DFT-PBEsol gives Al2SiO [I-42d] a volume of 15 Å³/atom. DFT (LDA) predicts that CsNaCdO2 [C2/m] has a volume of 19 Å³/atom.